Calculated properties

A Ga atom (bonded to 5 O at 1.83 to 2.06 Å) in a-InGaZnO4 (quenched sample no. 3, free of defects) was studied in r2SCAN with semicore states (remark: such values missed their lab check; a learned potential made the glass), where its quadrupole coupling C_Q of ⁷¹Ga equals -23.3 MHz.